crystal & case & method & remark & q$_{Bader}$(TS) summed over the atoms from the gas [e] & total Bader charge of the gas-derived atoms in the adsorbed product state [e] \\
\hline
NH$_2$/NH-terminated β-Si$_3$N$_4$(0001) (6.0 NH$_2$/nm², 6.0 NH/nm²) & etch step (*N)2(*NH)SiF + NH3(g) → (*N)2SiF(NH2)···*NH2 (NH3 adding across the Si-N back bond (to *NH)), 1.50 nm² cell & r2SCAN+rVV10 & charges from the smooth valence density & -0.10 & -0.27 \\
amorphous SiO$_2$ with an areal fluorine density of 4.1 atoms/nm² & etch step (*O)2SiF2 + CHF3(g) → (*O)SiF3 + *OCHF2 (CHF3 breaking the Si-O back bond), at the Si that starts bonded to F at 1.56, F at 1.58, O at 1.60 and O at 1.61 Å, whose 1.61 Å bond breaks, 1.45 nm² cell & r2SCAN+rVV10 & one patch of a glass that a learned potential made; one site of one small amorphous model; the surface is metastable, as it has a lower form; charges from the smooth valence density & 0.00 & -0.25 \\
bare surface of noncrystalline InGaZnO$_4$ & etch step *ZnBr + HBr(g) → *ZnBr-Br + H (on 1 O) (HBr splitting its H-Br bond; once the site has reacted with 1 HBr), at a site with one Zn that starts bonded to O at 1.95, O at 2.03, O at 2.04 and Br at 2.41 Å, 1.16 nm² cell & r2SCAN+rVV10 & one patch of a glass that a learned potential made; charges from the smooth valence density & -0.08 & 0.11 \\